[DFT (r2SCAN)] tetragonal BaVNiAs2 [I-4m2, no. 119], on the lattice of BaVNiP2: average distance from each atom to its closest neighbor = 2.567 Å, average distance from the As site to its 4 nearest neighbors = 2.380 Å